Computed values

Formula, Case, Theory, Remark, Result
gas-phase reaction TaEt2 → TaEt + Et, -, a collision-limit estimate on ωB97M-V//PBE0-D3(BJ), not checked against measurements, "maximum possible log10 k∞ at 200 °C, k∞ in s⁻¹ -13.2; maximum possible log10 k∞ at 300 °C, k∞ in s⁻¹ -7.4; maximum possible log10 k∞ at 400 °C, k∞ in s⁻¹ -3.4"
"HfO2(-111) (monoclinic, hydroxylated, 2.3 terminal OH nm⁻² + 2.3 bridging OH nm⁻²)", "N atom (in C4H11HfN2; bonded to 2 C and Hf, and to Hf of the surface; N-C 1.47 to 1.48 Å, N-Hf 2.16 Å, N-surface Hf 2.55 Å) of the adsorbed product of the step O-Hf(NMe2)3* → O-Hf(NMe2)(NMeCH2)* + HNMe2 (earlier: Hf(NMe2)4 binds at O-H and loses NMe2 as HNMe2), adsorbed at a surface density of 0.76 × 10¹⁴ per cm²", r2SCAN+rVV10, the product may have lower forms, perpendicular height above the outermost heavy atom of the adsorbate-free substrate 0.9 Å
gas-phase dissociation RuCpMe → RuCp + CH3, -, r2SCAN-D4//ωB97X-D3(BJ), not checked against measurements, bond cleavage energy at 0 K 2.90 eV
amorphous indium-gallium oxide (1:2 In:Ga), "O atom (bonded to 1 In and 2 Ga; 3.96 Å from the defect) at interstitial H (charge -1; as a hydroxyl; nearest metals Ga at 2.3 Å, Ga at 2.5 Å, In at 2.7 Å, Ga at 2.9 Å and In at 3.1 Å)", r²SCAN, "not checked against measurements; a learned potential made the glass; metals trap two of the electrons, and in HSE06 such forms are almost never as stable as charge +1; without the cell's charged background, about 0.2 eV higher per unit of positive charge; with the core hole its sign may differ", O 1s BE shift (initial state only) vs. mean O BE of the defect-free film 0.27 eV; initial-state chemical shift of the O 1s XPS binding energy from the same atom's defect-free value 0.07 eV